Computed values

N₄Nb₃V(101̄2) surface (P6₃/mmc) by r²SCAN → workfunction 3.69 eV
BaCr2Te4 (P-1) by r²SCAN → crystal density 5.44 g cm⁻³, E_hull (compound itself excluded from the hull) 25 meV atom⁻¹, cohesive energy of the solid 3.49 eV per atom
Be₃O₃Te₂Zn₂ (P321) by r²SCAN → crystal density 3.93 g cm⁻³, E_hull (compound itself excluded from the hull) 169 meV atom⁻¹, cohesive energy of the solid 4.59 eV per atom
Co₇Ge (C2/m) by r²SCAN → maximum local magnetic moment 1.96 μ_B, magnetization 1.66 T, modulus of the electron spin polarization P(EF) 67 %, energy by which FM order is favored over the best competing order 123 meV per magnetic atom
AlCr₂F₁₅Mg₂ (P1) by r2SCAN+U → average voltage vs. Li down to 1.5 V 3.05 V, Li storage capacity down to 1.5 V 462 mAh/g, volume change on Li uptake down to 1.5 V 3 %
Sc2Ti3Be2B8N2 (P-3m1) by PBEsol → atomic volume 8.5 Å³ per atom
Ca21Bi8Br18 (Fm-3m) by HSEsol → calculated bandgap energy 2.05 eV
BiCoO₆Y (P312) by r2SCAN+U+rVV10 → atomic volume 12.4 Å³ per atom
Be3Sc2Hf3O12 (Ia-3d) by r²SCAN → E_f -3.44 eV per atom
LaSbTe₃ (P2₁/m) by r2SCAN+rVV10 → crystal density 5.96 g cm⁻³, E_hull (compound itself excluded from the hull) 150 meV atom⁻¹, cohesive energy of the solid 3.79 eV per atom
O₃ReSr (Cmc2₁) by HSE06 → calculated lowest direct bandgap 2.50 eV
Cd₂Na₆O₈ (P3m1) by r2SCAN+rVV10 → magnetization M 0.00 μB per atom
CoHO₂ (R3m), without spin polarization by r2SCAN+U → B0 151 GPa
CuIrO₃ (P2/m) by r²SCAN → crystal density 9.16 g cm⁻³, E_hull (compound itself excluded from the hull) 58 meV atom⁻¹, cohesive energy of the solid 4.73 eV per atom, total DOS at the Fermi energy 0.30 per eV per atom
HfIrO₆Pt (P2₁/c) by r2SCAN+rVV10 → magnetization M 0.02 μB per atom
La3InO6 (P21/c) by r²SCAN → E_f -3.18 eV per atom
GeMoS₄Ti (P3) by r2SCAN+rVV10 → E_f -0.98 eV per atom
N₄Sc₂W (Cm) by r²SCAN → magnetization M 0.00 μB per atom
BaSrTbBiO6 (F-43m) by r²SCAN (remark: 4f moments left out) → magnetization M 0.00 μB per atom
Fe₃Li₂Te₆Y (P3̄1m) by r²SCAN → G 24 GPa, Young's modulus 62 GPa
Hf₁₁N₁₂ (R3̄m), along: 0 0 1 by r²SCAN → ideal tensile strength along the c axis 61.7 GPa, tensile strain at maximum stress 20 %
Zr2SiSe6 (P-3m1) by r2SCAN+rVV10 → crystal density 5.12 g cm⁻³, E_hull (compound itself excluded from the hull) 82 meV atom⁻¹, cohesive energy of the solid 4.80 eV per atom
Cu2HfO3 (C2/m) by r²SCAN → atomic volume 13.2 Å³ per atom
S₂ScSe₆Ti₃ (P3̄m1) by r2SCAN+rVV10 → G 22 GPa, Young's modulus 57 GPa